NaYTe2 (R-3m) by GGA-PBE -> average volume per atom 32.1 Å^3/atom
LiZrPdAl (F-43m) by r2SCAN+rVV10 -> average volume per atom 15.8 Å^3/atom